Relaxed structures from a DFT study of these cases:
- C on O's site with added H near the interface of amorphous SiO2 on amorphous InGaZnO4 (model 2)
- C on O's site near the interface of amorphous SiO2 on amorphous InGaZnO4 (model 2)

They can include metastable forms and reference structures, such as a clean host or a free molecule. Learned potentials proposed many of the starting structures, and made any amorphous part.

A periodic cell (CGa20HIn20O149Si35Zn20, net moment 1 μB), relaxed in r2SCAN:
246
Lattice="11 0 0 0 11 0 0 0 26.7144" pbc="T T T"
In 8.419 5.746 0.046
O 7 1.388 0.09
In 0.007 9.031 0.074
O 3.561 9.042 0.15
Zn 9.072 1.177 0.223
O 7.369 3.886 0.415
Zn 10.819 3.522 0.574
O 6.718 6.849 0.725
Zn 5.869 0.076 0.832
O 6.81 9.428 0.895
O 9.763 10.555 0.993
Ga 2.558 10.512 1.107
Zn 2.675 7.552 1.24
O 9.748 7.832 1.315
O 3.971 6.233 1.697
O 4.252 0.045 1.772
O 9.659 2.433 1.757
Zn 2.397 2.531 1.76
O 1.459 9.165 1.804
O 1.081 4.075 2.014
O 9.067 5.34 2.084
O 1.646 0.837 2.171
H 5.827 1.964 2.342
In 8.497 9.25 2.274
Zn 10.695 6.574 2.377
Zn 10.574 0.729 2.451
In 7.988 3.449 2.537
In 5.731 6.67 2.598
O 1.486 6.828 2.941
O 3.53 3.303 3.05
C 6.482 2.09 3.212
In 2.843 5.24 3.195
O 7.466 7.673 3.45
Ga 4.548 10.264 3.454
O 8.889 10.862 3.527
Ga 1.62 8.583 3.639
O 6.76 5.123 3.683
O 3.524 8.754 3.705
In 0.083 3.598 3.776
Ga 8.484 6.002 3.844
O 6.337 10.188 3.787
Zn 4.715 2.354 4.232
Zn 1.874 0.805 4.293
O 0.135 1.63 4.257
Ga 7.277 0.722 4.436
O 9.189 4.102 4.404
O 4.418 6.26 4.425
O 10.049 6.781 4.424
O 3.801 0.573 4.528
O 0.871 9.997 4.606
O 1.518 4.659 5.092
Zn 6.872 8.689 5.124
Zn 10.015 0.091 5.151
Ga 5.721 5.162 5.339
Ga 3.698 7.71 5.463
O 1.776 7.783 5.546
O 8.573 1.368 5.642
O 4.533 3.682 5.688
O 5.01 9.003 5.983
In 0.222 6.34 6.116
O 6.629 6.749 6.144
O 8.301 9.587 6.098
Ga 2.71 3.65 6.18
O 6.129 0.977 6.263
O 2.334 1.825 6.288
In 9.024 3.265 6.4
O 7.032 4.232 6.407
In 4.288 0.032 6.543
Ga 1.054 9.483 6.456
O 10.952 10.981 6.913
O 3.949 6.667 7.04
O 9.533 5.323 7.125
Zn 7.836 0.406 7.295
Zn 6.133 2.71 7.284
Ga 7.719 5.802 7.329
O 2.648 9.882 7.277
Ga 0.861 1.486 7.413
O 10.865 3.026 7.42
O 10.84 8.328 7.441
Zn 5.54 7.739 7.51
Ga 9.023 8.847 7.581
O 2.744 4.121 7.947
O 8.028 2.285 8.129
O 1.038 6.111 8.179
Ga 2.942 5.967 8.382
O 8.179 7.413 8.368
O 4.388 0.613 8.603
Zn 10.996 4.507 8.674
O 8.346 10.137 8.786
Zn 3.313 2.49 8.869
O 5.375 3.066 9.014
O 1.635 1.421 9.087
O 7.171 5.245 9.071
O 5.386 8.741 9.065
Ga 0.633 7.819 9.22
In 3.501 9.71 9.188
O 2.547 7.74 9.554
Ga 8.583 2.705 9.809
O 4.153 5.762 9.817
Ga 8.694 6.175 9.818
Ga 5.633 4.648 9.924
O 0.485 9.577 10.027
Zn 9.815 10.575 10.015
O 9.476 4.388 10.149
O 9.936 1.508 10.177
O 10.308 7.072 10.24
In 7.015 8.951 10.296
In 5.254 1.339 10.434
Ga 0.672 1.99 10.521
O 1.023 3.809 10.833
O 3.656 2.621 10.851
O 7.335 2.159 11.097
Ga 3.683 7.081 11.137
O 3.473 10.589 11.072
O 7.86 7.125 11.18
O 6.083 10.624 11.316
O 8.719 9.739 11.518
Ga 2.721 3.909 11.657
In 1.546 10.111 11.741
O 5.885 4.738 11.756
Zn 10.562 4.674 11.909
O 5.284 7.863 11.876
O 0.894 1.098 12.101
O 2.966 5.68 12.237
In 9.645 7.947 12.245
O 2.686 8.262 12.281
In 7.633 0.405 12.427
Zn 6.913 3.389 12.67
In 6.675 6.413 12.771
In 4.382 9.642 12.765
O 10.759 6.298 12.853
Zn 1.451 7.032 13.164
O 0.287 9.065 13.298
O 2.59 3.408 13.43
O 6.182 1.828 13.48
O 8.076 4.738 13.518
O 10.338 3.465 13.603
O 8.992 0.733 13.839
O 8.154 7.581 13.83
O 2.434 10.486 13.8
In 0.945 2.099 13.891
O 5.596 10.466 14.197
In 3.464 5.07 14.257
O 5.278 6.208 14.413
Si 1.129 9.849 14.482
Si 9.17 4.103 14.565
Si 5.612 0.985 14.753
O 0.166 0.066 15.002
O 2.162 6.492 15.07
Si 9.523 10.99 15.137
O 4.157 1.536 15.225
O 8.951 9.507 15.329
O 8.291 3.035 15.419
Si 8.162 8.112 15.356
O 4.021 8.228 15.605
O 1.635 2.462 15.738
O 9.849 5.021 15.741
Si 5.295 7.23 15.707
O 6.598 8.14 15.808
O 1.427 8.904 15.751
O 6.599 1.149 16.044
Si 2.515 7.755 16.041
Si 3.163 2.406 16.135
O 3.87 3.982 16.153
O 9.193 0.798 16.488
Si 7.985 1.864 16.483
O 8.88 7.25 16.501
O 5.088 6.219 16.958
Si 9.395 5.84 17.069
Si 4.646 4.74 17.423
O 2.545 7.493 17.619
O 3.182 1.938 17.669
O 5.913 3.879 17.846
O 8.218 5.081 17.881
O 7.982 2.43 17.994
O 10.552 6.152 18.158
O 0.76 0.775 18.413
Si 7.398 3.839 18.498
O 3.637 4.827 18.653
Si 2.036 1.76 18.788
Si 2.571 7.91 19.182
O 1.42 3.179 19.255
O 9.879 9.765 19.264
O 2.986 9.45 19.427
Si 10.867 0.044 19.567
Si 10.857 6.534 19.711
O 1.124 7.529 19.766
O 2.907 1.067 19.972
O 3.642 7.044 20.006
O 7.373 3.873 20.106
Si 3.806 5.454 20.147
O 9.939 1.125 20.363
O 9.69 7.411 20.437
O 0.143 5.137 20.502
Si 2.569 10.586 20.518
Si 9.304 8.978 20.611
O 0.973 10.498 20.633
Si 1.279 3.982 20.655
O 5.276 5.265 20.713
O 2.673 4.732 21.035
O 7.714 9.047 20.975
Si 6.505 4.456 21.346
Si 9.422 0.578 21.811
O 1.009 2.849 21.776
O 9.842 9.963 21.846
O 7.8 0.533 21.923
O 3.209 10.426 21.964
O 5.863 3.253 22.21
O 7.38 5.466 22.219
Si 7.264 10.006 22.238
O 5.673 9.871 22.324
O 10.083 1.497 22.958
Si 4.41 10.596 23.007
Si 0.504 2.256 23.182
O 4.849 1.11 23.33
O 9.657 4.983 23.381
O 8.85 7.398 23.35
Si 8.293 5.871 23.488
Si 5.311 2.627 23.572
O 7.858 9.713 23.728
O 1.446 1.219 24.021
O 3.978 3.375 24.173
O 0.517 3.484 24.216
O 0.981 6.009 24.265
Si 8.896 8.646 24.385
O 3.922 9.921 24.382
Si 10.817 4.898 24.478
O 6.486 2.776 24.687
O 3.243 7.351 24.797
O 10.327 9.161 24.848
O 7.57 5.622 24.88
Si 2.086 6.375 25.39
O 5.611 8.306 25.44
Si 4.029 8.655 25.372
Si 1.262 1.266 25.648
Si 3.511 3.528 25.713
O 8.19 8.131 25.787
O 2.791 4.961 25.914
O 10.276 4.918 26.029
O 10.838 1.834 26.164
O 2.437 2.36 26.258
Si 6.429 2.87 26.308
O 1.575 10.806 26.258
Si 6.762 8.196 26.538
O 4.831 3.184 26.642
O 1.327 7.148 26.589

A periodic cell (CGa20HIn20O149Si35Zn20, charge +1), relaxed in r2SCAN:
246
Lattice="11 0 0 0 11 0 0 0 26.7144" pbc="T T T"
Zn 9.711 1.174 0.122
O 4.879 3.634 0.1
O 3.729 9.098 0.168
O 7.559 3.829 0.32
Zn 0.061 3.648 0.577
O 6.802 6.843 0.666
O 6.934 9.452 0.709
O 9.869 10.513 0.898
Zn 5.678 10.778 0.94
O 6.482 1.614 1.027
Ga 2.523 10.561 1.148
Zn 2.744 7.595 1.237
O 9.836 7.796 1.217
O 9.855 2.451 1.664
O 4.006 6.234 1.666
O 1.476 9.173 1.769
O 4.135 0.105 1.897
Zn 2.587 2.478 1.945
O 9.129 5.392 2.015
O 1.257 4.061 2.088
In 8.578 9.167 2.125
O 1.602 0.885 2.199
Zn 10.751 6.575 2.354
Zn 10.611 0.724 2.511
C 6.648 2.026 2.48
In 8.191 3.513 2.463
In 5.78 6.663 2.531
H 5.716 2.536 2.742
O 1.533 6.837 2.91
O 3.709 3.301 3.206
In 2.918 5.25 3.205
O 7.489 7.721 3.375
O 8.977 10.777 3.38
Ga 1.579 8.587 3.638
Ga 4.477 10.271 3.557
O 6.801 5.155 3.664
O 3.476 8.752 3.702
O 6.296 10.201 3.687
Ga 7.391 0.737 3.835
In 0.192 3.616 3.839
Ga 8.503 6.053 3.794
O 0.047 1.652 4.316
O 9.25 4.139 4.327
Zn 1.769 0.799 4.383
O 4.445 6.338 4.39
O 10.055 6.849 4.361
O 3.669 0.532 4.603
O 0.782 10 4.574
Zn 4.571 2.3 4.658
O 1.526 4.751 5.104
Zn 6.857 8.751 5.063
Zn 9.853 0.098 5.191
O 8.317 1.424 5.34
Ga 5.723 5.26 5.315
O 1.736 7.831 5.535
Ga 3.664 7.751 5.456
O 4.482 3.881 5.815
O 4.981 9.082 5.946
O 5.803 1.312 6.148
In 0.17 6.421 6.104
O 6.618 6.848 6.107
O 8.247 9.712 6.068
O 2.285 1.956 6.283
In 8.935 3.27 6.288
Ga 2.658 3.79 6.278
O 7.025 4.316 6.36
Ga 0.988 9.531 6.446
In 4.221 0.048 6.632
O 10.901 0.059 6.862
O 9.493 5.371 7.034
O 3.899 6.729 7.034
Zn 7.623 0.489 7.07
Zn 6.03 2.893 7.312
O 10.771 3.077 7.322
Ga 7.709 5.883 7.296
O 2.567 9.917 7.307
Ga 0.802 1.564 7.398
O 10.753 8.402 7.409
Zn 5.505 7.79 7.493
Ga 8.94 8.948 7.585
O 7.959 2.276 8.006
O 2.655 4.208 8.047
O 0.961 6.176 8.141
O 8.136 7.475 8.345
Ga 2.884 6.075 8.418
Zn 10.886 4.568 8.591
O 4.339 0.631 8.659
O 8.22 10.228 8.739
Zn 3.257 2.552 8.927
O 7.125 5.293 9.018
O 5.321 8.78 9.046
O 1.577 1.494 9.063
O 5.317 3.133 9.055
Ga 0.551 7.859 9.208
In 3.428 9.725 9.235
O 2.463 7.753 9.55
Ga 8.532 2.69 9.717
O 4.144 5.855 9.821
Ga 8.631 6.199 9.817
Ga 5.604 4.727 9.934
O 0.409 9.609 10.012
Zn 9.721 10.598 9.975
O 9.902 1.525 10.084
O 9.422 4.389 10.076
O 10.238 7.093 10.226
In 6.942 8.979 10.294
In 5.235 1.385 10.458
Ga 0.617 1.996 10.534
O 3.606 2.617 10.892
O 0.971 3.8 10.884
O 7.316 2.158 11.048
O 3.379 10.582 11.109
Ga 3.642 7.083 11.192
O 7.789 7.138 11.176
O 6.013 10.643 11.311
O 8.662 9.743 11.487
Ga 2.66 3.894 11.708
O 5.895 4.761 11.751
In 1.453 10.098 11.764
Zn 10.506 4.654 11.916
O 5.232 7.89 11.912
O 0.806 1.089 12.112
In 9.584 7.952 12.248
O 2.948 5.662 12.268
O 2.611 8.246 12.29
In 7.57 0.386 12.439
Zn 6.935 3.402 12.641
O 10.698 6.294 12.83
In 6.63 6.43 12.802
In 4.302 9.656 12.802
Zn 1.391 7.007 13.192
O 0.232 9.049 13.324
O 6.193 1.851 13.464
O 2.533 3.403 13.474
O 10.299 3.437 13.614
O 8.054 4.728 13.562
O 8.111 7.584 13.844
O 2.38 10.469 13.826
O 8.916 0.631 13.877
In 0.905 2.073 13.929
O 5.587 10.493 14.166
In 3.421 5.056 14.306
O 5.235 6.198 14.439
Si 1.08 9.826 14.515
Si 9.154 4.083 14.6
Si 5.606 1.009 14.735
O 0.121 0.05 15.024
O 2.106 6.476 15.091
O 4.143 1.567 15.162
Si 9.479 10.922 15.179
Si 8.109 8.068 15.39
O 8.981 9.415 15.414
O 8.311 3.01 15.479
O 3.96 8.225 15.6
Si 5.241 7.237 15.723
O 1.628 2.436 15.772
O 9.864 5.004 15.757
O 6.533 8.166 15.795
O 1.373 8.88 15.785
O 6.564 1.16 16.045
Si 3.166 2.386 16.135
Si 2.468 7.734 16.07
O 3.858 3.971 16.2
O 9.141 0.732 16.522
Si 7.962 1.828 16.52
O 8.709 7.125 16.537
O 5.016 6.24 16.984
Si 9.428 5.805 17.103
Si 4.71 4.718 17.43
O 3.242 1.839 17.641
O 2.543 7.45 17.645
O 6.074 3.947 17.68
O 7.964 2.344 18.052
O 8.429 4.966 18.065
O 10.63 6.271 18.089
O 0.804 0.723 18.4
Si 7.444 3.783 18.536
Si 2.093 1.692 18.762
O 3.849 4.655 18.769
O 1.493 3.137 19.175
Si 2.665 7.809 19.221
O 9.905 9.753 19.264
O 3.081 9.347 19.483
Si 10.922 0.003 19.564
Si 10.904 6.512 19.679
O 1.244 7.395 19.855
O 2.948 0.993 19.958
O 3.794 6.932 19.971
O 7.227 3.784 20.132
Si 3.855 5.347 20.24
O 10.037 1.091 20.402
O 0.068 5.043 20.378
O 9.757 7.401 20.423
Si 2.622 10.513 20.519
Si 1.25 3.941 20.558
Si 9.357 8.958 20.612
O 1.026 10.406 20.603
O 2.571 4.761 21.005
O 7.766 9.054 20.975
O 5.154 5.025 21.1
Si 6.575 4.39 21.486
O 1.021 2.78 21.661
Si 9.542 0.543 21.853
O 9.911 9.916 21.867
O 7.919 0.538 21.98
O 3.232 10.384 21.989
O 7.511 5.548 22.083
Si 7.326 10.022 22.229
O 5.732 9.96 22.299
O 6.348 3.252 22.626
O 10.245 1.428 23.015
Si 4.454 10.654 22.982
Si 0.643 2.263 23.128
O 4.808 1.207 23.219
O 9.729 4.942 23.329
O 9.002 7.381 23.303
Si 8.389 5.871 23.397
O 7.882 9.658 23.721
Si 5.469 2.555 23.769
O 1.685 1.303 23.954
O 0.704 3.564 24.077
O 0.991 6.123 24.202
O 4.241 3.513 24.27
Si 8.986 8.635 24.321
Si 10.917 4.917 24.396
O 4.064 10.032 24.42
O 3.25 7.488 24.734
O 7.626 5.589 24.769
O 10.389 9.217 24.796
O 6.352 2.237 25.141
Si 2.11 6.488 25.306
O 5.668 8.246 25.356
Si 4.114 8.719 25.352
Si 1.571 1.364 25.578
Si 3.635 3.718 25.75
O 8.29 8.049 25.713
O 2.78 5.074 25.842
O 10.395 4.922 25.964
O 0.175 2.032 26.061
O 2.714 2.415 26.238
O 1.741 10.894 26.219
Si 6.843 8.151 26.422
Si 6.329 2.91 26.624
In 8.504 5.727 26.64
O 1.398 7.231 26.551
In 0.095 8.989 26.704

A periodic cell (CGa20HIn20O149Si35Zn20, charge +1), relaxed in r2SCAN:
246
Lattice="11 0 0 0 11 0 0 0 26.7144" pbc="T T T"
In 8.457 5.853 0.051
In 0.008 9.04 0.063
Zn 9.11 1.195 0.244
O 7.005 1.481 0.226
O 3.563 9.033 0.161
O 7.357 3.974 0.418
Zn 10.794 3.573 0.57
O 6.698 6.892 0.725
Zn 5.873 0.109 0.841
O 6.817 9.469 0.858
O 9.76 10.561 1.002
Ga 2.576 10.506 1.106
Zn 2.659 7.534 1.223
O 9.717 7.814 1.27
Zn 2.254 2.515 1.636
O 3.94 6.19 1.708
O 4.261 0.075 1.769
O 9.683 2.465 1.791
O 1.443 9.183 1.796
H 4.367 3.624 1.862
O 1.106 4.073 2.046
O 9.077 5.345 2.094
O 1.669 0.831 2.198
In 8.479 9.242 2.256
Zn 10.662 6.624 2.416
Zn 10.595 0.697 2.474
In 7.949 3.478 2.46
O 3.748 3.384 2.576
In 5.707 6.703 2.586
O 1.469 6.866 2.92
In 2.797 5.28 3.25
O 7.463 7.669 3.437
C 6.629 2.12 3.465
Ga 4.582 10.297 3.456
O 6.724 5.119 3.647
Ga 1.635 8.609 3.631
O 8.994 10.782 3.565
In 10.984 3.581 3.735
O 3.532 8.801 3.695
O 6.39 10.217 3.717
Ga 8.455 5.98 3.862
Zn 4.808 2.363 4.038
Zn 1.898 0.81 4.334
O 0.154 1.629 4.252
O 9.116 4.084 4.419
O 4.407 6.314 4.397
O 10.036 6.753 4.43
O 3.85 0.649 4.492
Ga 7.455 0.651 4.46
O 0.918 10.011 4.63
O 1.532 4.601 4.981
Zn 6.891 8.677 5.107
Zn 10.112 0.056 5.189
O 4.373 3.729 5.339
Ga 5.677 5.156 5.307
O 1.78 7.766 5.53
Ga 3.708 7.752 5.466
O 8.687 1.318 5.727
O 5.05 9.032 5.937
Ga 2.682 3.611 6.136
In 0.185 6.351 6.149
O 6.635 6.729 6.098
O 8.313 9.562 6.087
O 6.191 0.965 6.312
O 2.336 1.786 6.277
In 9.045 3.26 6.434
O 6.928 4.192 6.4
In 4.323 0.071 6.534
Ga 1.097 9.457 6.477
O 3.987 6.684 7.017
O 0.004 10.948 6.958
O 9.491 5.305 7.093
O 2.719 9.843 7.239
Zn 7.878 0.383 7.34
Ga 7.68 5.771 7.313
Ga 0.871 1.481 7.433
Zn 6.217 2.644 7.38
O 10.929 3.058 7.408
O 10.853 8.298 7.43
Zn 5.582 7.759 7.483
Ga 9.025 8.819 7.579
O 2.847 4.119 7.873
O 8.08 2.299 8.154
O 1.059 6.069 8.16
O 8.164 7.386 8.339
Ga 2.974 5.971 8.351
O 4.394 0.619 8.6
Zn 0.077 4.459 8.77
O 8.374 10.11 8.788
Zn 3.341 2.499 8.862
O 5.412 8.752 9.039
O 1.667 1.43 9.088
O 5.393 3.041 9.052
O 7.174 5.22 9.059
Ga 0.652 7.809 9.226
In 3.526 9.707 9.18
O 2.562 7.729 9.521
O 4.161 5.751 9.802
Ga 8.697 6.163 9.798
Ga 8.604 2.697 9.854
Ga 5.643 4.639 9.935
O 0.508 9.57 10.021
Zn 9.827 10.56 10.034
O 9.971 1.497 10.158
O 9.483 4.383 10.162
O 10.309 7.064 10.21
In 7.009 8.931 10.32
In 5.224 1.318 10.478
Ga 0.701 1.977 10.528
O 3.637 2.624 10.848
O 1.024 3.822 10.781
O 7.351 2.141 11.116
Ga 3.699 7.071 11.128
O 3.493 10.591 11.065
O 7.871 7.105 11.169
O 6.088 10.611 11.324
O 8.721 9.727 11.522
Ga 2.716 3.923 11.652
In 1.563 10.109 11.741
O 5.893 4.73 11.76
Zn 10.557 4.664 11.921
O 5.303 7.862 11.854
O 0.915 1.098 12.107
O 2.98 5.682 12.232
In 9.651 7.937 12.243
O 2.703 8.26 12.255
In 7.624 0.387 12.455
Zn 6.924 3.381 12.681
O 10.782 6.3 12.829
In 6.687 6.403 12.774
In 4.388 9.629 12.776
Zn 1.467 7.04 13.169
O 0.304 9.056 13.29
O 2.562 3.421 13.418
O 6.166 1.828 13.477
O 8.087 4.738 13.512
O 10.342 3.466 13.599
O 9.01 0.745 13.831
O 8.161 7.579 13.82
O 2.448 10.47 13.795
In 0.941 2.095 13.905
O 5.615 10.466 14.192
In 3.462 5.062 14.265
O 5.275 6.209 14.402
Si 1.137 9.844 14.48
Si 9.176 4.104 14.567
Si 5.612 0.984 14.759
O 0.175 0.065 14.991
O 2.168 6.496 15.066
Si 9.53 10.995 15.132
O 4.152 1.522 15.23
Si 8.167 8.114 15.347
O 8.949 9.514 15.307
O 8.295 3.036 15.415
O 4.025 8.229 15.595
O 1.642 2.465 15.743
O 9.857 5.026 15.735
Si 5.298 7.228 15.7
O 6.603 8.135 15.794
O 1.43 8.903 15.752
O 6.605 1.155 16.042
Si 2.521 7.757 16.043
Si 3.168 2.399 16.145
O 3.88 3.973 16.153
O 9.2 0.801 16.483
Si 7.991 1.868 16.485
O 8.893 7.258 16.489
O 5.087 6.216 16.948
Si 9.403 5.848 17.063
Si 4.652 4.738 17.425
O 2.556 7.499 17.622
O 3.183 1.933 17.679
O 5.92 3.885 17.855
O 8.223 5.09 17.87
O 7.991 2.439 17.994
O 10.557 6.163 18.152
O 0.754 0.777 18.414
Si 7.409 3.849 18.498
O 3.638 4.826 18.651
Si 2.029 1.761 18.793
Si 2.577 7.912 19.187
O 1.412 3.182 19.252
O 9.863 9.776 19.264
O 2.99 9.451 19.441
Si 10.859 0.048 19.567
Si 10.855 6.545 19.707
O 1.128 7.532 19.767
O 2.892 1.071 19.984
O 3.648 7.041 20.009
O 7.393 3.897 20.108
Si 3.802 5.45 20.147
O 9.936 1.131 20.368
O 9.687 7.42 20.435
O 0.132 5.145 20.498
Si 2.558 10.587 20.523
Si 1.268 3.992 20.646
Si 9.293 8.984 20.609
O 0.961 10.492 20.632
O 5.264 5.241 20.727
O 2.662 4.735 21.032
O 7.702 9.049 20.977
Si 6.519 4.468 21.348
Si 9.41 0.583 21.809
O 0.992 2.865 21.775
O 9.827 9.967 21.85
O 7.787 0.54 21.924
O 3.19 10.435 21.977
O 5.924 3.255 22.236
O 7.368 5.499 22.226
Si 7.25 10.012 22.233
O 5.659 9.881 22.334
O 10.067 1.502 22.964
Si 4.397 10.612 23.008
Si 0.486 2.266 23.173
O 4.839 1.127 23.331
O 9.644 4.978 23.377
O 8.872 7.405 23.358
Si 8.291 5.885 23.491
Si 5.335 2.628 23.576
O 7.842 9.717 23.727
O 1.434 1.229 24.012
O 4.014 3.407 24.171
O 0.506 3.486 24.225
O 0.967 6.023 24.24
Si 8.894 8.665 24.374
O 3.91 9.96 24.401
Si 10.809 4.907 24.465
O 6.485 2.741 24.731
O 3.226 7.382 24.777
O 7.585 5.637 24.895
O 10.315 9.199 24.852
Si 2.068 6.405 25.358
O 5.597 8.322 25.42
Si 4.017 8.676 25.365
Si 1.27 1.28 25.633
Si 3.513 3.574 25.689
O 8.182 8.14 25.778
O 2.774 4.992 25.894
O 10.283 4.949 26.026
O 10.864 1.857 26.198
O 2.455 2.383 26.233
Si 6.432 2.925 26.335
O 1.591 10.831 26.265
Si 6.747 8.226 26.516
O 1.313 7.171 26.566
O 4.829 3.277 26.666

A periodic cell (CGa20HIn20O149Si35Zn20, charge +1), relaxed in r2SCAN:
246
Lattice="11 0 0 0 11 0 0 0 26.7144" pbc="T T T"
In 8.417 5.715 0.018
O 6.998 1.383 0.14
In 0.008 9.043 0.084
Zn 9.088 1.195 0.219
O 3.581 9.04 0.162
O 7.37 3.868 0.435
Zn 10.88 3.533 0.566
O 6.724 6.818 0.724
Zn 5.855 0.022 0.773
O 6.821 9.402 0.895
O 9.776 10.591 1.03
Ga 2.572 10.503 1.101
Zn 2.667 7.546 1.232
O 9.756 7.891 1.365
Zn 2.492 2.502 1.736
O 3.959 6.22 1.683
O 4.265 0.062 1.762
O 9.694 2.467 1.763
O 1.463 9.171 1.805
O 1.165 4.023 2.03
O 9.075 5.359 2.074
O 1.697 0.84 2.192
In 8.49 9.288 2.289
Zn 10.632 0.755 2.421
H 5.794 1.974 2.352
Zn 10.683 6.607 2.395
In 8.016 3.451 2.527
In 5.723 6.645 2.575
O 1.485 6.821 2.93
O 3.686 3.306 2.968
C 6.457 2.087 3.217
In 2.844 5.223 3.179
Ga 4.526 10.266 3.44
O 7.437 7.675 3.451
O 8.822 10.93 3.545
Ga 1.609 8.575 3.635
O 6.755 5.086 3.662
O 3.517 8.755 3.699
In 0.08 3.594 3.76
Ga 8.48 6.001 3.837
O 6.319 10.247 3.777
O 0.125 1.62 4.227
Zn 1.864 0.798 4.329
Zn 4.677 2.326 4.277
O 9.184 4.093 4.389
O 4.419 6.251 4.406
O 10.038 6.785 4.424
O 3.804 0.566 4.544
Ga 7.267 0.705 4.562
O 0.85 9.993 4.599
O 1.539 4.646 5.048
Zn 10.018 0.107 5.135
Zn 6.866 8.669 5.12
Ga 5.71 5.16 5.337
Ga 3.694 7.702 5.447
O 1.772 7.78 5.533
O 8.602 1.398 5.687
O 4.516 3.677 5.681
O 5.024 8.998 5.953
In 0.201 6.354 6.133
O 6.62 6.75 6.12
O 8.297 9.599 6.063
Ga 2.689 3.658 6.189
O 6.149 0.985 6.25
O 2.303 1.836 6.251
In 9.047 3.309 6.427
O 7.021 4.234 6.391
Ga 1.05 9.486 6.454
In 4.318 0.002 6.557
O 10.953 10.994 6.895
O 3.956 6.661 7.017
O 9.513 5.349 7.088
Zn 6.153 2.727 7.309
Ga 7.711 5.818 7.316
O 2.658 9.871 7.26
Zn 7.892 0.454 7.358
Ga 0.853 1.497 7.412
O 10.892 3.062 7.434
O 10.831 8.334 7.424
Zn 5.538 7.733 7.51
Ga 9.009 8.857 7.563
O 2.737 4.132 7.95
O 8.033 2.321 8.142
O 1.037 6.114 8.171
O 8.159 7.426 8.349
Ga 2.946 5.993 8.378
O 4.396 0.62 8.589
Zn 0.122 4.465 8.779
O 8.356 10.146 8.771
Zn 3.324 2.496 8.865
O 5.369 3.07 9.018
O 5.384 8.772 9.034
O 1.652 1.419 9.069
O 7.175 5.244 9.05
Ga 0.631 7.829 9.215
In 3.488 9.721 9.192
O 2.547 7.74 9.534
Ga 8.593 2.712 9.834
O 4.172 5.782 9.797
Ga 8.699 6.173 9.803
Ga 5.643 4.657 9.92
O 0.494 9.589 10.013
Zn 9.806 10.567 10.035
O 9.952 1.505 10.14
O 9.477 4.392 10.159
O 10.298 7.086 10.218
In 6.989 8.931 10.313
In 5.247 1.343 10.449
Ga 0.686 1.971 10.511
O 3.64 2.618 10.844
O 1.019 3.817 10.77
O 7.338 2.148 11.099
Ga 3.693 7.079 11.136
O 3.468 10.599 11.069
O 7.857 7.11 11.168
O 6.071 10.622 11.306
O 8.702 9.728 11.512
Ga 2.711 3.915 11.645
O 5.891 4.733 11.746
In 1.543 10.108 11.743
Zn 10.546 4.658 11.919
O 5.298 7.874 11.854
O 0.894 1.099 12.095
O 2.975 5.677 12.223
In 9.639 7.939 12.242
O 2.694 8.26 12.265
In 7.603 0.385 12.452
Zn 6.919 3.386 12.671
O 10.772 6.297 12.825
In 6.678 6.404 12.771
In 4.374 9.641 12.77
Zn 1.456 7.035 13.166
O 0.291 9.056 13.289
O 2.55 3.417 13.409
O 6.162 1.836 13.472
O 8.081 4.738 13.508
O 10.334 3.463 13.594
O 8.998 0.732 13.821
O 8.156 7.573 13.819
O 2.434 10.476 13.793
In 0.932 2.089 13.897
O 5.616 10.472 14.176
In 3.451 5.056 14.26
O 5.265 6.204 14.395
Si 1.127 9.842 14.48
Si 9.169 4.101 14.563
Si 5.606 0.988 14.751
O 0.164 0.063 14.988
O 2.159 6.492 15.061
Si 9.519 10.987 15.126
O 4.144 1.52 15.22
Si 8.162 8.106 15.348
O 8.943 9.505 15.306
O 8.288 3.03 15.405
O 4.018 8.225 15.59
O 1.633 2.459 15.735
O 9.849 5.02 15.734
Si 5.29 7.221 15.695
O 1.423 8.899 15.748
O 6.596 8.127 15.79
O 6.596 1.153 16.036
Si 2.515 7.752 16.039
Si 3.158 2.392 16.14
O 3.867 3.967 16.149
O 9.189 0.794 16.474
Si 7.984 1.863 16.478
O 8.888 7.251 16.49
O 5.079 6.208 16.94
Si 9.396 5.84 17.065
Si 4.645 4.73 17.418
O 2.551 7.491 17.616
O 3.177 1.919 17.67
O 5.915 3.873 17.836
O 8.212 5.082 17.867
O 7.989 2.431 17.985
O 10.549 6.148 18.156
O 0.756 0.763 18.423
Si 7.4 3.838 18.49
O 3.639 4.816 18.651
Si 2.034 1.745 18.796
Si 2.574 7.901 19.183
O 1.421 3.168 19.255
O 9.875 9.756 19.278
O 2.986 9.44 19.436
Si 10.865 0.033 19.581
Si 10.857 6.526 19.711
O 1.127 7.517 19.764
O 2.905 1.056 19.982
O 3.647 7.033 20.003
O 7.378 3.872 20.097
Si 3.807 5.443 20.145
O 9.937 1.111 20.382
O 9.693 7.399 20.446
O 0.141 5.127 20.5
Si 2.568 10.574 20.526
Si 9.306 8.965 20.623
O 0.971 10.487 20.646
Si 1.279 3.975 20.651
O 5.272 5.247 20.721
O 2.672 4.724 21.034
O 7.716 9.031 20.992
Si 6.517 4.454 21.34
Si 9.426 0.562 21.829
O 1.009 2.845 21.778
O 9.842 9.945 21.865
O 7.805 0.517 21.957
O 3.205 10.414 21.977
O 5.903 3.252 22.226
O 7.396 5.475 22.2
O 5.673 9.863 22.336
Si 7.265 9.988 22.252
O 10.091 1.483 22.976
Si 4.411 10.594 23.009
Si 0.511 2.247 23.181
O 4.845 1.111 23.327
O 9.66 4.95 23.385
O 8.889 7.373 23.372
Si 8.304 5.853 23.477
Si 5.327 2.619 23.572
O 7.845 9.675 23.747
O 1.457 1.212 24.024
O 4.002 3.384 24.174
O 0.536 3.472 24.226
O 0.979 6.008 24.262
Si 8.904 8.628 24.393
O 3.939 9.929 24.401
Si 10.827 4.885 24.472
O 6.493 2.738 24.708
O 3.243 7.356 24.805
O 7.564 5.591 24.862
O 10.318 9.183 24.872
Si 2.082 6.378 25.386
O 5.62 8.291 25.449
Si 4.04 8.652 25.375
Si 1.276 1.265 25.646
Si 3.52 3.536 25.705
O 8.209 8.086 25.8
O 2.785 4.961 25.913
O 10.291 4.91 26.032
O 10.858 1.836 26.183
O 2.455 2.356 26.259
Si 6.424 2.856 26.321
O 1.578 10.806 26.269
Si 6.776 8.165 26.538
O 1.319 7.151 26.586
O 4.832 3.189 26.652
